DFT results

Compound  Symmetry  Case  Functional  Ionization potential [eV]
Al5Cr2V5O18  P-3  (01-14) surface  DFT-r2SCAN  4.2
Sr3Ca4O5(O2)2(0 0 1) slab  I4/mmm  -  DFT-r2SCAN  5.2
Ag2ZnSnS4  I-42m  (001) surface  DFT-r2SCAN  5.3
Mg4CdTe5(1 2 0) slab  I-4  -  r2SCAN+rVV10  6.0